First-principles data

black dioptase (CuSiO$_{3}$), T = 300 K; r²SCAN; cubic forces at classical thermal displacements percent of harmonic 14; four phonon percent of heat carrying phonons scattering 16; tunnelling percent of conductivity 7
3R-ZrCl$_{2}$ (R3m); r2SCAN+rVV10 and r2SCAN; electron Frohlich coupling 0.097; electron polaron binding 3.4 meV; electron polaron mass 0.82 m_e; hole Frohlich coupling 0.118; hole polaron binding 4.4 meV; hole polaron mass 0.74 m_e
NbInO$_{4}$ (C2/m); r²SCAN; electronic permittivity 4.16; ionic permittivity 15.1; refractive index 2.04; birefringence 0.150; reflectance below the gap 0.117; electronic polarisability 10.5 Å³ per formula unit
InCd$_{2}$AgS$_{4}$ (I$\bar{4}$2m); r2SCAN and r2SCAN+rVV10 (remark: signs depend on the cell's orientation); ions' part of the Pockels coefficient (r63) 1.65 pm/V; ions' part of the Pockels coefficient (r41) 1.47 pm/V
BaI$_{2}$O$_{6}$ (C2/c), p-type transport; r2SCAN with spin–orbit coupling; Seebeck coefficient at 900 K (doping 1e+18 per cm³) 800 μV/K; Seebeck coefficient at 900 K (doping 1e+19 per cm³) 602 μV/K; Seebeck coefficient at 900 K (doping 1e+20 per cm³) 404 μV/K; Seebeck coefficient at 900 K (doping 1e+21 per cm³) 206 μV/K
NiSbAsO$_{6}$ (P$\bar{3}$1c); r2SCAN+U; mean on site force constant (Ni) 131 N/m; mean on site force constant (Sb) 632 N/m; mean on site force constant (As) 569 N/m; mean on site force constant (O) 270 N/m
Ta$_{2}$NiBa$_{3}$O$_{9}$ (P$\bar{3}$m1); r2SCAN+U and HSE06; electronic permittivity 4.34; ionic permittivity 21.4; refractive index 2.08; birefringence 0.015; reflectance below the gap 0.123; electronic polarisability 25.6 Å³ per formula unit
HgAgF$_{4}$ (I4/mcm); r²SCAN; highest phonon frequency 472 cm-1; highest longitudinal phonon frequency at gamma 446 cm-1; mean phonon frequency 206 cm-1; Debye temperature of the mean phonon frequency 394 K; widest phonon gap 0 cm-1; zero point energy 38.2 meV/atom
Be$_{3}$ZnTe$_{4}$ (P$\bar{4}$3m), T = 600 K; r²SCAN; median free path (heat carriers) 57 nm; median speed (heat carriers) 2.2 km/s; median lifetime (heat carriers) 21 ps
Ca2SiF8 (C2/m); r²SCAN; isochoric specific heat at 298 K 0.830 J/(g K)
C$_{4}$H$_{8}$ClLiO$_{2}$ (P2$_{1}$2$_{1}$2$_{1}$); r²SCAN; refractive indices for light polarised (along a) 1.563; refractive indices for light polarised (along b) 1.536; refractive indices for light polarised (along c) 1.536
PO$_{2}$F (P2$_{1}$2$_{1}$2$_{1}$); r2SCAN+rVV10 (remark: without LO-TO splitting); highest zone-center phonon 1404 cm⁻¹